DFT results

Formula  Case  Theory  Remark  Harmonic free energy of adsorption at 10 Pa (200 °C) [eV]  Harmonic free energy of adsorption at 10 Pa (300 °C) [eV]  Harmonic free energy of adsorption at 10 Pa (400 °C) [eV]
Cu(hfac)2 adsorbed on Al/Cu-terminated η2-CuAl(001) (axes b < c < a)  hfac: hexafluoroacetylacetonate  RPBE//rev-vdW-DF2  the same calculation in rev-vdW-DF2 missed its lab check on binding energies  -1.12  -0.80  -0.49
Al(iPr-amd)(C2H5)2 adsorbed on Al/Cu-terminated θ-CuAl2(101)  iPr-amd: N,N'-diisopropylacetamidinate  r2SCAN+rVV10//rev-vdW-DF2  the same calculation in rev-vdW-DF2 missed its lab check on binding energies  0.47  0.81  1.14